Relaxed structures from a DFT study of an O vacancy near the interface of amorphous SiO2 on rutile SnO2(101)

They can include metastable forms and reference structures, such as a clean host or a free molecule. Learned potentials proposed many of the starting structures, and made any amorphous part.

A reaction's end (HO179Si40Sn50, charge +1), relaxed in r2SCAN:
270
Lattice="12.4198 0 0 1.6496 10.9909 0 0 0 26.076" pbc="T T T"
O 2.354 5.246 0.041
O 5.014 1.387 0.226
O 7.287 2.316 0.237
O 8.54 7.917 0.311
O 5.996 6.483 0.435
O 2.195 0.196 0.562
Sn 0.314 1.321 0.729
O 10.784 8.787 0.713
O 13.892 10.316 0.817
Sn 1.165 6.426 1.051
Sn 6.735 0.485 1.234
Sn 10.145 6.882 1.229
Sn 6.64 8.194 1.167
Sn 3.245 9.385 1.236
Sn 3.255 1.74 1.295
Sn 8.5 3.712 1.286
Sn 5.05 5.032 1.275
Sn 11.965 10.366 1.284
O 10.893 1.255 1.841
O 11.868 6.332 2.049
O 2.034 7.881 2.048
O 3.835 3.508 2.069
O 6.664 4.133 2.122
O 8.966 5.521 2.089
O 4.843 8.572 2.124
O 7.291 9.988 2.088
O 10.136 10.879 2.136
O 1.313 2.013 2.302
O 1.574 5.187 2.92
O 6.188 1.388 3.007
O 8.661 2.735 3.012
O 11.375 3.65 3.036
O 4.377 5.837 3.033
O 9.691 7.909 3.047
O 3.471 0.757 3.095
O 6.912 7.33 3.1
O 12.198 9.449 3.082
O 2.729 10.132 3.184
Sn 10.488 2.06 3.765
Sn 12.169 5.271 3.829
Sn 6.818 3.148 3.909
Sn 3.202 4.336 3.851
Sn 8.567 6.463 3.937
Sn 5.043 7.594 3.911
Sn 1.512 8.669 3.901
Sn 10.324 9.725 3.869
Sn 6.752 10.848 3.894
Sn 1.599 0.96 3.988
O 9.312 0.531 4.687
O 12.092 1.18 4.721
O 4.943 3.462 4.708
O 10.279 5.662 4.717
O 12.759 7.136 4.674
O 3.167 7.808 4.737
O 8.457 10.024 4.695
O 2.163 2.795 4.77
O 7.448 4.944 4.754
O 5.623 9.371 4.785
O 4.625 0.697 5.741
O 7.056 2.224 5.721
O 9.899 2.845 5.662
O 12.393 4.429 5.711
O 2.783 5.13 5.718
O 5.265 6.653 5.735
O 10.551 8.828 5.735
O 13.414 9.471 5.741
O 1.783 0.081 5.818
O 8.114 7.292 5.806
Sn 8.771 1.355 6.492
Sn 5.161 2.53 6.537
Sn 10.494 4.61 6.451
Sn 12.274 7.95 6.485
Sn 8.658 9.117 6.497
Sn 12.294 0.299 6.573
Sn 1.642 3.632 6.578
Sn 6.918 5.779 6.564
Sn 3.382 6.909 6.564
Sn 5.113 10.21 6.607
O 11.127 6.416 7.282
O 10.409 0.471 7.389
O 0.475 2.099 7.398
O 3.315 2.79 7.424
O 5.782 4.307 7.413
O 8.652 4.977 7.361
O 1.507 7.13 7.417
O 3.966 8.696 7.422
O 6.844 9.33 7.417
O 9.258 10.858 7.377
O 5.41 1.568 8.336
O 10.755 3.785 8.332
O 2.953 0.038 8.415
O 8.299 2.191 8.351
O 1.136 4.457 8.402
O 3.639 5.982 8.384
O 6.496 6.664 8.379
O 11.774 8.699 8.393
O 1.75 10.36 8.418
O 9.099 8.327 8.585
H 9.458 9.16 8.974
Sn 8.895 4.019 9.137
Sn 10.814 7.051 9.11
Sn 7.077 0.76 9.19
Sn 3.573 1.865 9.249
Sn 12.438 2.903 9.225
Sn 12.289 10.539 9.229
Sn 5.307 5.189 9.254
Sn 1.814 6.227 9.275
Sn 6.914 8.467 9.264
Sn 3.425 9.535 9.267
O 11.21 1.351 10.039
O 7.054 4.384 9.979
O 10.354 10.612 9.998
O 1.707 2.112 10.114
O 9.528 5.881 10.06
O 2.269 8.047 10.122
O 5.084 8.689 10.075
O 7.675 10.202 10.053
O 4.3 3.614 10.15
O 12.366 6.503 10.237
O 3.766 0.764 10.93
O 6.513 1.638 10.923
O 9.077 3.117 10.934
O 11.803 3.784 10.913
O 2.058 5.156 10.983
O 4.772 6.069 11.021
O 7.28 7.475 10.973
O 12.447 9.53 11.06
O 2.878 10.36 11.115
Sn 7.191 3.368 11.719
Sn 10.663 2.225 11.8
Sn 9.054 6.872 11.846
Sn 5.41 0.049 11.92
Sn 1.989 1.078 11.924
Sn 3.753 4.503 11.981
Sn 12.679 5.343 11.977
Sn 5.41 7.85 11.979
Sn 1.732 8.911 12.003
Sn 10.605 9.761 11.956
O 12.591 1.601 12.631
O 9.56 0.725 12.7
O 7.964 5.375 12.689
O 6.203 9.485 12.666
O 8.977 10.759 12.727
O 3.245 2.746 12.806
O 5.728 4.257 12.824
O 10.833 5.749 12.841
O 3.481 8.061 12.768
O 1.237 7.01 12.931
O 1.001 4.032 13.236
O 7.844 2.56 13.35
O 5.279 1.239 13.508
O 10.917 3.162 13.526
Si 8.113 1.009 13.554
O 3.378 5.495 13.641
O 5.92 6.863 13.611
O 2.661 0.565 13.722
Si 6.594 5.439 13.66
Si 2.733 6.934 13.748
Si 12.49 2.839 13.769
O 11.06 9.225 13.781
O 13.648 9.648 13.791
Si 3.812 1.681 13.999
Si 10.627 5.416 14.469
Si 12.341 9.517 14.742
O 9.451 4.478 15.02
O 10.231 6.886 15.039
O 7.925 0.767 15.11
O 0.393 2.298 15.212
O 6.904 5.012 15.168
O 12.066 5.049 15.157
O 2.757 7.495 15.246
O 3.891 2.196 15.525
O 12.173 10.814 15.707
O 12.262 8.312 15.862
Si 8.204 4.558 16.037
Si 10.98 7.469 16.361
Si 7.589 1.495 16.533
O 7.941 3.075 16.599
Si 12.582 5.219 16.713
Si 12.469 2.291 16.782
Si 2.775 6.962 16.777
O 6.024 1.287 16.902
O 1.589 5.89 16.884
Si 4.649 2.158 16.97
O 4.091 6.081 17.083
Si 10.201 0.431 17.178
O 10.97 1.859 17.168
O 8.523 5.66 17.171
O 1.12 1.242 17.318
O 5.116 3.667 17.32
O 11.505 6.249 17.32
O 9.821 8.092 17.285
O 12.641 3.775 17.4
O 8.632 0.71 17.491
O 2.647 8.217 17.805
Si 8.866 6.995 18.036
O 3.623 1.572 18.091
Si 4.744 5.017 18.103
O 7.54 7.838 18.335
O 12.408 10.511 18.396
Si 2.139 1.073 18.54
O 5.078 8.288 18.586
O 5.996 5.775 18.8
Si 3.639 8.898 18.916
O 3.772 10.493 18.877
Si 6.242 7.351 19.132
O 3.777 4.555 19.316
O 9.486 6.52 19.435
O 1.521 1.962 19.76
Si 12.458 10.562 20.009
O 3.224 8.505 20.424
O 12.117 0.367 20.535
O 9.509 0.346 20.601
O 12.509 9.054 20.554
O 6.402 7.547 20.724
Si 0.397 1.764 20.926
Si 3.871 4.586 20.922
Si 9.778 6.32 20.991
O 11.692 2.924 21.209
O 9.8 4.752 21.309
O 1.393 6.897 21.32
O 2.527 3.865 21.434
O 3.924 6.122 21.394
O 11.221 6.9 21.358
O 7.952 9.572 21.432
Si 2.927 7.375 21.535
O 5.778 1.242 21.635
O 5.134 3.786 21.598
Si 12.505 7.805 21.562
Si 7.434 8.073 21.839
O 8.674 7.051 21.913
Si 9.317 0.843 22.13
Si 10.472 3.546 22.11
O 1.226 1.744 22.333
O 9.291 2.445 22.264
Si 8.069 10.909 22.335
Si 5.191 2.459 22.532
O 7.967 0.201 22.719
Si 2.287 2.906 22.7
O 10.651 0.372 22.927
O 3.063 7.953 23.02
O 3.691 2.218 23.126
O 12.535 8.335 23.096
O 6.706 8.166 23.287
O 10.903 4.069 23.607
O 4.676 9.865 23.706
O 7.186 10.677 23.671
O 1.738 3.939 23.82
O 6.132 2.495 23.878
O 2.117 10.264 23.89
Si 3.278 9.141 24.076
Si 6.188 9.478 24.118
Si 11.539 0.058 24.216
O 10.299 8.434 24.386
Si 11.949 8.413 24.576
O 11.793 1.4 25.081
O 12.183 10.024 25.091
Si 10.83 4.416 25.188
Si 1.526 4.034 25.39
Si 5.857 2.588 25.458
O 10.324 5.892 25.584
O 12.72 7.416 25.58
O 3.265 8.486 25.556
O 5.085 3.956 25.701
Si 9.531 9.027 25.675
O 6.249 9.328 25.702
O 9.05 10.533 25.688
O 12.376 4.282 25.79
O 1.928 2.592 26.005
O 9.839 3.392 25.996

A reaction's end (HO179Si40Sn50, charge +1), relaxed in r2SCAN:
270
Lattice="12.4198 0 0 1.6496 10.9909 0 0 0 26.076" pbc="T T T"
O 2.352 5.252 0.029
O 5.026 1.387 0.236
O 7.3 2.316 0.242
O 8.551 7.923 0.314
O 6.006 6.488 0.431
O 2.208 0.203 0.562
Sn 0.326 1.327 0.742
O 10.798 8.793 0.713
O 13.903 10.321 0.823
Sn 1.181 6.439 1.047
Sn 6.75 0.489 1.246
Sn 10.157 6.888 1.233
Sn 6.654 8.197 1.169
Sn 3.261 9.393 1.238
Sn 3.27 1.743 1.305
Sn 8.519 3.713 1.291
Sn 5.074 5.034 1.28
Sn 11.978 10.37 1.302
O 10.909 1.262 1.851
O 11.886 6.337 2.045
O 2.049 7.89 2.048
O 3.853 3.514 2.071
O 6.683 4.132 2.126
O 8.984 5.522 2.092
O 4.858 8.577 2.124
O 7.314 9.987 2.099
O 10.149 10.881 2.148
O 1.337 2.012 2.314
O 1.596 5.193 2.919
O 6.217 1.387 3.024
O 8.684 2.739 3.017
O 11.398 3.657 3.034
O 4.398 5.843 3.035
O 9.703 7.914 3.047
O 3.507 0.754 3.101
O 6.925 7.326 3.091
O 12.207 9.452 3.095
O 2.749 10.14 3.185
Sn 10.516 2.07 3.776
Sn 12.191 5.28 3.827
Sn 6.842 3.154 3.918
Sn 3.226 4.345 3.853
Sn 8.581 6.469 3.941
Sn 5.067 7.603 3.913
Sn 1.532 8.68 3.902
Sn 10.326 9.73 3.888
Sn 6.793 10.841 3.918
Sn 1.64 0.96 3.998
O 9.34 0.538 4.695
O 12.131 1.194 4.729
O 4.965 3.47 4.717
O 10.303 5.675 4.72
O 12.791 7.142 4.673
O 3.192 7.82 4.74
O 2.196 2.801 4.777
O 7.467 4.944 4.761
O 5.642 9.375 4.79
O 8.481 10.012 4.751
O 4.642 0.711 5.747
O 7.079 2.232 5.73
O 9.919 2.867 5.661
O 12.418 4.434 5.709
O 2.805 5.145 5.721
O 5.287 6.655 5.738
O 10.582 8.819 5.732
O 13.444 9.489 5.74
O 1.828 0.082 5.827
O 8.11 7.297 5.783
Sn 8.798 1.371 6.492
Sn 5.187 2.535 6.545
Sn 10.523 4.632 6.457
Sn 12.297 7.968 6.475
Sn 12.345 0.308 6.575
Sn 1.671 3.646 6.577
Sn 6.944 5.793 6.573
Sn 3.415 6.923 6.563
Sn 8.72 9.077 6.584
Sn 5.163 10.208 6.624
O 11.182 6.426 7.296
O 10.465 0.531 7.39
O 0.523 2.111 7.403
O 3.344 2.811 7.444
O 5.803 4.313 7.424
O 8.674 4.984 7.365
O 1.535 7.176 7.401
O 3.999 8.703 7.435
O 6.871 9.361 7.446
O 9.32 10.865 7.384
O 5.436 1.559 8.346
O 10.758 3.759 8.322
O 2.978 0.053 8.427
O 8.301 2.193 8.36
O 1.137 4.488 8.391
O 3.629 5.997 8.389
O 6.487 6.66 8.397
O 11.787 8.773 8.366
O 1.807 10.386 8.433
O 9.006 8.175 8.476
Sn 10.697 7.196 9.042
Sn 8.896 3.999 9.121
Sn 7.107 0.707 9.178
Sn 12.456 2.931 9.208
Sn 5.299 5.205 9.249
Sn 1.779 6.283 9.235
Sn 12.338 10.589 9.202
Sn 3.601 1.867 9.256
Sn 7.066 8.429 9.268
Sn 3.499 9.536 9.281
O 7.064 4.415 9.999
O 9.575 5.843 10.032
O 11.26 1.398 10.071
O 1.725 2.159 10.125
O 2.311 8.073 10.13
O 5.194 8.688 10.087
O 7.744 10.178 10.109
O 10.465 10.818 10.078
O 4.312 3.626 10.17
O 12.306 6.606 10.186
O 3.768 0.78 10.95
O 6.501 1.623 10.899
O 11.812 3.849 10.893
O 2.046 5.222 10.941
O 9.072 3.166 10.974
O 4.793 6.082 11.035
O 12.511 9.607 11.048
O 7.386 7.459 11.059
O 2.913 10.391 11.129
H 9.948 8.168 11.515
Sn 7.124 3.34 11.699
Sn 10.695 2.33 11.802
Sn 9.023 6.579 11.817
Sn 5.419 0.04 11.915
Sn 1.97 1.131 11.92
Sn 12.659 5.448 11.893
Sn 10.741 10.025 11.948
Sn 3.715 4.527 11.967
Sn 5.442 7.851 11.994
Sn 1.769 8.941 11.996
O 12.565 1.756 12.658
O 10.725 5.752 12.747
O 6.246 9.473 12.703
O 9.032 10.84 12.735
O 9.619 0.877 12.835
O 3.202 2.768 12.822
O 5.668 4.231 12.832
O 7.929 5.251 12.772
O 3.498 8.082 12.791
O 1.234 7.051 12.903
O 1.033 4.181 13.185
O 7.778 2.613 13.369
O 5.258 1.243 13.495
O 10.962 3.415 13.533
Si 8.092 1.087 13.614
O 3.382 5.52 13.634
O 5.941 6.837 13.621
O 2.631 0.573 13.707
Si 6.528 5.377 13.71
Si 2.722 6.952 13.745
O 11.035 9.183 13.679
Si 12.548 3.01 13.792
O 13.608 9.654 13.779
Si 3.792 1.681 13.993
Si 10.557 5.129 14.383
Si 12.29 9.434 14.7
O 10.142 6.652 14.934
O 9.373 4.296 15.096
O 12.029 4.943 15.133
O 7.896 0.82 15.158
O 0.431 2.346 15.189
O 6.838 4.95 15.215
O 2.707 7.485 15.252
O 3.875 2.18 15.523
O 12.174 8.153 15.714
O 12.076 10.672 15.725
Si 8.133 4.498 16.102
Si 10.875 7.326 16.214
Si 7.536 1.47 16.613
Si 12.432 2.261 16.748
O 7.842 3.051 16.74
Si 12.522 5.165 16.696
Si 2.715 6.925 16.775
O 5.968 1.236 16.946
O 1.52 5.858 16.863
O 10.916 1.806 17.028
Si 4.603 2.129 16.983
O 4.029 6.038 17.072
O 9.745 8.026 17.123
Si 10.159 0.375 17.165
O 8.467 5.623 17.201
O 1.054 1.197 17.302
O 5.068 3.636 17.342
O 11.411 6.176 17.253
O 12.58 3.73 17.408
O 8.599 0.661 17.527
O 2.591 8.172 17.812
Si 8.84 6.987 18.005
O 3.557 1.542 18.079
Si 4.707 5.002 18.105
O 7.524 7.836 18.328
O 12.418 10.525 18.404
Si 2.076 1.041 18.529
O 5.044 8.28 18.537
O 5.963 5.78 18.773
Si 3.6 8.864 18.903
O 3.707 10.462 18.866
Si 6.21 7.356 19.107
O 3.755 4.563 19.334
O 9.528 6.582 19.399
O 1.476 1.945 19.743
Si 12.45 10.553 20.02
O 3.219 8.461 20.414
O 12.492 9.037 20.54
O 9.504 0.341 20.609
O 12.108 0.343 20.564
O 6.355 7.573 20.698
Si 0.378 1.75 20.935
Si 3.857 4.572 20.94
Si 9.768 6.329 20.961
O 11.679 2.913 21.21
O 9.804 4.753 21.25
O 1.372 6.887 21.337
O 2.517 3.832 21.43
O 3.901 6.099 21.437
O 11.191 6.914 21.394
O 7.952 9.563 21.425
O 5.776 1.232 21.637
O 5.126 3.772 21.604
Si 2.909 7.359 21.55
Si 12.489 7.806 21.574
Si 7.404 8.069 21.816
O 8.624 7.021 21.864
Si 9.311 0.853 22.135
Si 10.454 3.558 22.091
O 9.27 2.458 22.245
O 1.22 1.727 22.333
Si 8.07 10.898 22.333
Si 5.188 2.445 22.539
O 7.965 0.199 22.719
Si 2.282 2.884 22.705
O 10.645 0.404 22.942
O 3.048 7.966 23.02
O 3.687 2.197 23.129
O 12.535 8.363 23.096
O 6.686 8.159 23.268
O 10.876 4.094 23.585
O 4.675 9.868 23.705
O 7.19 10.662 23.669
O 1.742 3.925 23.819
O 6.13 2.484 23.883
O 2.116 10.278 23.891
Si 3.273 9.152 24.078
Si 6.184 9.469 24.115
Si 11.539 0.075 24.226
O 10.305 8.446 24.388
Si 11.954 8.429 24.581
O 11.804 1.413 25.093
O 12.187 10.039 25.098
Si 10.826 4.428 25.174
Si 1.524 4.035 25.389
Si 5.869 2.587 25.466
O 10.332 5.903 25.584
O 12.732 7.427 25.574
O 3.264 8.494 25.556
O 5.103 3.958 25.705
Si 9.541 9.035 25.681
O 6.253 9.318 25.697
O 9.056 10.54 25.695
O 12.372 4.28 25.768
O 1.931 2.601 26.019
O 9.838 3.401 25.98

A reaction's end (HO179Si40Sn50, charge +1), relaxed in r2SCAN:
270
Lattice="12.4198 0 0 1.6496 10.9909 0 0 0 26.076" pbc="T T T"
O 2.35 5.248 0.036
O 5.019 1.384 0.236
O 7.291 2.314 0.246
O 8.545 7.92 0.315
O 5.992 6.487 0.43
O 2.199 0.201 0.565
Sn 0.318 1.325 0.739
O 10.791 8.791 0.715
O 13.894 10.319 0.826
Sn 1.173 6.434 1.051
Sn 6.742 0.485 1.246
Sn 10.15 6.886 1.233
Sn 6.645 8.194 1.168
Sn 3.251 9.391 1.241
Sn 3.262 1.742 1.304
Sn 8.509 3.712 1.288
Sn 5.058 5.033 1.278
Sn 11.969 10.367 1.301
O 10.898 1.26 1.848
O 11.877 6.338 2.05
O 3.843 3.512 2.074
O 6.672 4.136 2.123
O 8.976 5.52 2.092
O 2.04 7.888 2.052
O 4.85 8.578 2.125
O 7.304 9.985 2.101
O 10.14 10.878 2.149
O 1.324 2.015 2.312
O 1.583 5.191 2.922
O 6.202 1.387 3.021
O 8.669 2.738 3.014
O 11.384 3.655 3.037
O 4.383 5.843 3.034
O 9.694 7.912 3.048
O 3.491 0.756 3.101
O 6.914 7.322 3.089
O 12.198 9.451 3.097
O 2.737 10.14 3.188
Sn 10.5 2.066 3.772
Sn 12.178 5.278 3.83
Sn 6.825 3.155 3.912
Sn 3.213 4.343 3.855
Sn 8.57 6.467 3.939
Sn 5.054 7.601 3.911
Sn 1.52 8.677 3.905
Sn 10.317 9.727 3.889
Sn 6.777 10.842 3.915
Sn 1.622 0.964 3.995
O 9.323 0.538 4.693
O 12.114 1.194 4.73
O 4.951 3.471 4.716
O 10.291 5.673 4.722
O 12.781 7.139 4.681
O 3.179 7.819 4.742
O 8.47 10.018 4.748
O 2.18 2.801 4.78
O 7.46 4.939 4.762
O 5.627 9.376 4.789
O 4.623 0.713 5.743
O 7.059 2.23 5.724
O 9.898 2.865 5.657
O 12.404 4.426 5.71
O 2.786 5.145 5.724
O 5.272 6.652 5.733
O 10.571 8.818 5.737
O 13.431 9.487 5.746
O 1.809 0.085 5.824
O 8.092 7.3 5.774
Sn 8.77 1.375 6.486
Sn 5.172 2.533 6.545
Sn 10.509 4.621 6.453
Sn 12.287 7.965 6.483
Sn 12.332 0.306 6.574
Sn 1.656 3.646 6.583
Sn 6.932 5.793 6.569
Sn 3.403 6.922 6.564
Sn 8.699 9.083 6.574
Sn 5.141 10.212 6.62
O 11.18 6.412 7.291
O 10.443 0.535 7.37
O 0.506 2.106 7.412
O 3.329 2.812 7.442
O 5.797 4.308 7.418
O 8.672 4.999 7.375
O 1.525 7.18 7.42
O 3.973 8.709 7.432
O 6.847 9.375 7.435
O 9.313 10.863 7.392
O 5.426 1.551 8.343
O 10.751 3.759 8.325
O 2.94 0.06 8.42
O 8.307 2.188 8.366
O 1.117 4.491 8.401
O 3.625 5.99 8.386
O 6.459 6.665 8.377
O 8.967 8.172 8.446
O 11.757 8.756 8.382
O 1.756 10.365 8.44
Sn 10.627 7.162 9.016
Sn 8.896 4.016 9.137
Sn 7.107 0.71 9.191
Sn 12.44 2.92 9.221
Sn 5.304 5.199 9.248
Sn 1.79 6.272 9.246
Sn 12.271 10.609 9.171
Sn 3.592 1.867 9.251
Sn 7.029 8.442 9.252
Sn 3.468 9.539 9.278
O 7.058 4.394 9.988
O 11.26 1.343 10.087
O 1.717 2.154 10.121
O 9.561 5.86 10.082
O 5.16 8.71 10.079
O 7.746 10.177 10.113
O 10.463 10.739 10.111
O 4.298 3.627 10.158
O 12.3 6.698 10.224
O 2.315 8.066 10.163
H 12.433 8.348 10.613
O 3.754 0.774 10.939
O 6.5 1.633 10.903
O 9.087 3.131 10.947
O 11.804 3.82 10.901
O 2.039 5.214 10.951
O 4.776 6.086 11.022
O 7.338 7.449 10.998
O 12.463 9.272 11.015
O 2.873 10.406 11.135
Sn 7.177 3.343 11.706
Sn 10.665 2.26 11.829
Sn 5.405 0.068 11.923
Sn 1.971 1.149 11.922
Sn 12.665 5.413 11.919
Sn 9.083 6.795 11.861
Sn 10.424 9.64 11.911
Sn 3.747 4.525 11.967
Sn 5.476 7.849 11.974
Sn 1.864 8.938 12.083
O 9.631 0.748 12.749
O 12.567 1.721 12.66
O 8 5.338 12.735
O 6.247 9.484 12.689
O 8.986 10.807 12.738
O 3.223 2.77 12.807
O 5.732 4.257 12.81
O 10.805 5.76 12.77
O 3.554 8.065 12.834
O 1.287 7.038 12.926
O 1.048 4.136 13.194
O 7.862 2.562 13.336
O 5.258 1.262 13.505
O 10.964 3.379 13.523
Si 8.176 1.02 13.559
O 5.964 6.853 13.609
O 2.632 0.585 13.707
Si 6.606 5.414 13.674
O 3.416 5.488 13.65
O 11.038 9.218 13.714
Si 12.539 2.977 13.791
Si 2.766 6.92 13.774
O 13.626 9.683 13.79
Si 3.792 1.693 13.998
Si 10.591 5.168 14.382
Si 12.297 9.473 14.707
O 10.175 6.685 14.938
O 7.942 0.789 15.112
O 9.415 4.321 15.085
O 12.055 4.95 15.133
O 0.41 2.326 15.197
O 6.886 4.971 15.182
O 2.746 7.475 15.271
O 3.862 2.199 15.526
O 12.196 8.198 15.736
O 12.122 10.72 15.724
Si 8.164 4.5 16.078
Si 10.903 7.353 16.224
Si 7.556 1.459 16.55
O 7.862 3.041 16.68
Si 12.543 5.171 16.695
Si 12.442 2.265 16.764
Si 2.74 6.92 16.796
O 5.984 1.232 16.884
O 1.543 5.857 16.87
Si 4.624 2.128 16.97
O 10.932 1.82 17.086
O 4.052 6.032 17.091
O 9.76 8.028 17.136
Si 10.168 0.389 17.173
O 8.487 5.611 17.198
O 1.078 1.208 17.308
O 5.1 3.63 17.342
O 11.441 6.193 17.252
O 12.601 3.739 17.41
O 8.601 0.664 17.501
O 2.61 8.169 17.83
Si 8.854 6.976 18.001
O 3.587 1.537 18.076
Si 4.73 4.987 18.115
O 7.534 7.821 18.324
O 12.407 10.514 18.404
Si 2.104 1.044 18.53
O 5.059 8.272 18.553
O 5.979 5.766 18.794
Si 3.62 8.868 18.915
O 3.733 10.464 18.864
Si 6.227 7.345 19.115
O 3.772 4.537 19.335
O 9.534 6.57 19.399
O 1.502 1.943 19.749
Si 12.452 10.554 20.018
O 3.234 8.48 20.43
O 12.111 0.353 20.55
O 9.505 0.34 20.608
O 12.503 9.043 20.552
O 6.378 7.565 20.705
Si 0.39 1.754 20.93
Si 3.866 4.57 20.94
Si 9.781 6.325 20.96
O 11.691 2.918 21.208
O 9.808 4.75 21.258
O 1.386 6.89 21.33
O 2.522 3.841 21.438
O 3.914 6.103 21.418
O 11.211 6.902 21.38
O 7.959 9.566 21.428
Si 2.922 7.362 21.549
O 5.776 1.234 21.639
O 5.131 3.776 21.614
Si 12.5 7.803 21.572
Si 7.423 8.069 21.82
O 8.649 7.03 21.87
Si 9.316 0.85 22.135
Si 10.465 3.556 22.092
O 9.284 2.454 22.249
O 1.224 1.728 22.333
Si 8.073 10.9 22.335
Si 5.189 2.445 22.544
O 7.968 0.204 22.723
Si 2.284 2.887 22.707
O 10.65 0.39 22.937
O 3.056 7.951 23.028
O 3.688 2.2 23.135
O 12.537 8.346 23.1
O 6.702 8.157 23.273
O 10.884 4.091 23.589
O 4.677 9.858 23.704
O 7.19 10.664 23.669
O 1.738 3.926 23.822
O 6.131 2.482 23.888
O 2.118 10.268 23.891
Si 3.276 9.143 24.08
Si 6.189 9.466 24.114
Si 11.541 0.065 24.223
O 10.302 8.441 24.389
Si 11.952 8.421 24.581
O 11.801 1.405 25.088
O 12.187 10.031 25.096
Si 10.825 4.425 25.177
Si 1.522 4.033 25.391
Si 5.861 2.584 25.468
O 10.329 5.9 25.586
O 12.726 7.422 25.58
O 3.264 8.49 25.561
O 5.091 3.954 25.706
Si 9.535 9.031 25.68
O 6.254 9.319 25.698
O 9.053 10.537 25.696
O 12.37 4.277 25.776
O 1.928 2.597 26.017
O 9.833 3.399 25.982
